Simulation summary

- Pd deposited on Pd(100) at 350 K at a rate of 0.003 ML/s: VASP (PBE) terrace diffusion barrier Ed 0.737 eV, step-down diffusion barrier 0.901 eV, log10 of the number of islands per cm² 12.65, seed-layer fraction not covered at 1 monolayers 31.5 %, fraction of atoms that exchange places with seed atoms 0.0 %
- Au on the Pd(100) seed (0.001 ML/s deposition at 280 K): VASP (PBE) terrace diffusion barrier Ed 0.601 eV, step-down diffusion barrier 0.497 eV, log10 of the number of islands per cm² 12.60, seed-layer fraction not covered at 1 monolayers 2.82 %, fraction of atoms that exchange places with seed atoms 0.0 %
- Rh deposited on Rh(100) at 500 K at a rate of 0.02 ML/s: PBE terrace diffusion barrier Ed 0.912 eV, step-down diffusion barrier 1.21 eV